First-principles data

crystal & case & theory & remark & result \\
\hline
vacant O site near the amorphous HfO2/monolayer MoS2 interface & 3.1 Å into the amorphous HfO2 from interface 1, total charge +1, reaction: H in the O vacancy → the vacancy + H on a nearby anion & HISS & one path at one site in one model; the products have a lower arrangement; not checked against measurements & reverse barrier 0.57 eV; reaction energy (final less initial state) 2.07 eV \\
Si(111), with one OH on each top Si atom & etch step (*Si)3Si(OH) + HBr(g) → (*Si)3SiBr + H2O(g) (HBr replacing OH), 1.15 nm² cell & RPBE//r²SCAN+rVV10 & r2SCAN+rVV10 missed its lab check on barriers; a higher saddle may lie on the way; the saddle covers only a later part of the step; the saddle covers only part of the step & reverse barrier (from the adsorbed products) 0.55 eV \\
a Si dangling bond (backed by three Si) near the interface of HfO2/SiO2 on Si(001) (model 2) & 0.6 Å into the Si from interface 1, the upper (001) face of Si against SiO2, total charge 0, reaction: Si• + H2 → Si-H + H & LC-ωPBE & one path at one site in one model; the products have a lower arrangement; the same calculation in HSE06 missed its lab check & reverse barrier 0.11 eV; reaction energy (final less initial state) 0.96 eV \\
Si dangling bond with two C back-bonds and one N back-bond near the nitridated SiO2/4H-SiC(11-20) interface & 0.6 Å into the 4H-SiC from interface 1, total charge 0, reaction: Si-H + HF → Si-F + H2 & r²SCAN+rVV10 & one path at one site in one model; the products have a lower arrangement; not checked against measurements & reverse barrier 1.82 eV; reaction energy (final less initial state) -0.62 eV \\
otherwise H-covered Si(001)-2×1 with rebonded SB steps & reaction Ge2H6(g) → GeH3* + GeH3* (dissociative adsorption; GeH3 goes to the Ge atom and GeH3 to the Si atom) at two neighbouring rebonded atoms at a step's foot (bare Si and bare Ge), 4.73 nm² cell & HSE06-D3(BJ)//r²SCAN+rVV10 & r2SCAN+rVV10 missed its lab check on barriers; other bonds change too; the product isn't quite the equation's & reverse barrier 1.19 eV \\
α-cristobalite SiO2(101) with a single-silanol density of 4.9 × 10^14 cm⁻² & etch step (*O)3Si(OH) + HCl(g) + H2O(g) → (*O)3SiCl + H2O(g) + H2O(g) (HCl replacing OH, with H2O as the proton's relay), 1.63 nm² cell & rev-vdW-DF2//r²SCAN+rVV10 & r2SCAN+rVV10 missed its lab check on barriers; a higher saddle may lie on the way; the saddle covers only a later part of the step; the saddle covers only part of the step & reverse barrier (from the adsorbed products) 0.37 eV \\
Si dangling bond back-bonded to two Si and one O near the SiO2/Si(001) interface & 1.2 Å into the Si from interface 1, total charge 0, reaction: Si• + H2S → Si-SH + H & LC-ωPBE & one path at one site in one model; the bonds that change differ from those named; the released atom ends up bonded, not free; not checked against measurements & reverse barrier 1.44 eV \\
clean α-Al2O3(0001) & etch step CCl4(g) → CCl3 (near the surface, with no covalent bond to it) + Cl (on 1 Al), where the CCl3 is held as a cation (CCl4 breaking its C-Cl bond), 1.37 nm² cell & r²SCAN+rVV10 & not checked against measurements; the product is barely a minimum & reverse barrier 0.01 eV \\
Ru(0001) with 1.0 F per nm² on its terrace & etch step *RuO2F + *F → RuO2F2(g) (the Ru is an adatom, and takes F from the terrace), 1.01 nm² cell & rev-vdW-DF2//r²SCAN+rVV10 & not checked against measurements; a higher saddle may lie on the way; a structure isn't fully relaxed; its electronic state is in doubt & reverse barrier (from the adsorbed products) 0.11 eV \\
V_O defect in the interface region of Si4O5N2 on Si(001) & 4.7 Å into the amorphous Si4O5N2 from interface 1, total charge +1, reaction: among the atoms of Si-H-Si, a step that breaks Si-H and forms N-H & HSE06 & one path at one site in one model; a more direct path may be much lower; the products have a lower arrangement; not checked against measurements & reverse barrier 1.14 eV \\